DFT results

Formula & Symmetry & Method & Remark & Magnetic moment [Bohr magnetons per atom] \\
\hline
Au2NaP & I41/amd & r2SCAN+rVV10 & - & 0.00 \\
Br2CNd2 & P-3m1 & r2SCAN+rVV10 & 4f moments left out & 0.00 \\
VMo2SiC & Cmcm & DFT (r2SCAN) & - & 0.00 \\
ScRh3B2 & P6/mmm & r2SCAN+rVV10 & the magnetic order is undecided & 0.00 \\
SnBr2 (tin(II) bromide) & Pnma & optB86b-vdW & - & 0.00 \\
CaHLaSn & P4/nmm & DFT (r2SCAN) & - & 0.00 \\
K2CaCdP2 & Ibam & DFT (r2SCAN) & - & 0.00 \\
GeO2 (germanium dioxide) & I-4m2 & r2SCAN+rVV10 & - & 0.00 \\